{"formula": "HfO2", "sg": "Pca21", "case": "interstitial O, charge +1, spin 1/2, about C1 symmetry, nucleus: O with 3 Hf at 2.06 to 2.16 Å, 3.38 Å from the atom with the most spin", "xc": "PBEsol on HSE06 geometries", "remark": "this charge is never the stable one; the electron may be partly the host's own", "¹⁷O A_iso [MHz]": -3.95, "¹⁷O axial hyperfine parameter b with A∥ = a + 2b [MHz]": -5.56, "e²qQ/h for ¹⁷O [MHz]": 1.68, "site spin magnetisation (Voronoi-cell integration) [electrons]": 0.034}
{"formula": "alpha-quartz SiO₂", "sg": "P3₂21, no. 154", "case": "interstitial copper (Cuᵢ), charge 0, spin 1/2, about C2 symmetry, nucleus: O with 2 Si at 1.61 to 1.62 Å, 3.01 Å from the atom with the most spin, mean of 2 alike", "xc": "r2SCAN on HSE06 geometries", "remark": "this charge is never the stable one; in a test radical the isotropic part was over 25% off the all-electron value", "¹⁷O A_iso [MHz]": -7.69, "¹⁷O axial hyperfine parameter b with A∥ = a + 2b [MHz]": -0.55}